Simulation summary

With r2SCAN+rVV10, we obtain for individual Li atom on a free-standing 1H-WS2 monolayer in which O occupies one S site of the upper S plane (where it lands from above) (remark: the spin state depends on the k-mesh) a Hirshfeld magnetic moment of Li of 0.00 Bohr magnetons and a total magnetisation of 1 Bohr magnetons. Calculations on a single Li atom on free-standing graphene with a mono-H-terminated divacancy (4 rim atoms, one H each) (at the transition state for passing through) with r2SCAN+rVV10 (remark: the spin state depends on the k-mesh) yield a Hirshfeld magnetic moment of Li of 0.02 Bohr magnetons and a total magnetisation of 0.99 Bohr magnetons.